Calculated properties

## titania (Ama2), on the lattice of GeO2
r2SCAN results
E_onset (α = 10 μm⁻¹): 4.643 eV
reflectance R at λ = 589 nm: 11.39 %
real part of the complex refractive index at 589 nm: 2.019
imaginary refractive index (589 nm): 0.000
real part of the complex refractive index at 193 nm: 2.010
imaginary refractive index (193 nm): 1.076
lab value: unstrained TiO2 (anatase, I41/amd): refractive index 2.534 (single crystal, at 589 nm, mean of principal indices)